Computed values

* PaTiBr₆ (C2/m, #12): r²SCAN+U+rVV10 shifted to the HSE06 gap b-axis refractive index at 589 nm 1.95, n(589 nm) at 35° from c 2.07, index of refraction at 54° to the a-axis for a wavelength of 589 nm 2.15